DFT results

DFT-r2SCAN run on GaIn5N6 in P3m1 (remark: doubtful: the gap is so narrow that the bands may be crossed or inverted) finished: calculated smallest direct gap = 0.076 eV
DFT-PBEsol run on defect chalcopyrite ZnGa2Se4 finished: calculated smallest direct gap = 1.446 eV; vs measured: band gap 2.2 eV (defect chalcopyrite, 298 K, approximate)
HSE06@PBE run on InAl2GaPAs3 in Pm, (001) plane strained biaxially by +1% finished: calculated smallest direct gap = 1.790 eV
DFT-PBEsol run on Zn8S5Se3 in P3m1 finished: calculated smallest direct gap = 1.423 eV
AM05 run on BaZnF4 in Cmc21 finished: calculated smallest direct gap = 5.044 eV
GW (G0W0 from PBE) run on MgZnNBr in R3m finished: calculated smallest direct gap = 2.259 eV
PBE0@PBE run on alpha-Na2MoO4, (111) plane strained biaxially by +0.75% finished: calculated smallest direct gap = 6.921 eV; vs measured: unstrained Na2MoO4 (Fd-3m): optical gap 4.57 eV (absorption edge from [F(R)hv]^2 plot, UV-Vis diffuse reflectance)
PBE+U run on KLaTi2O6 in Amm2 finished: calculated smallest direct gap = 2.937 eV